DFT results

## AlN (aluminum nitride), B–Mg complex (B$_\text{Al}$–Mg$_\text{Al}$), charge 0, spin 1/2, about Cs symmetry, nucleus: N with 1 B at 1.47 Å, 2 Al at 1.90 to 1.91 Å and 1 Mg at 2.12 Å, 3.26 Å from the atom with the most spin
r²SCAN on HSE06 geometries results
remark: the sign means little, as η is near 1
¹⁴N quadrupole coupling constant e²qQ/h: 1.05 MHz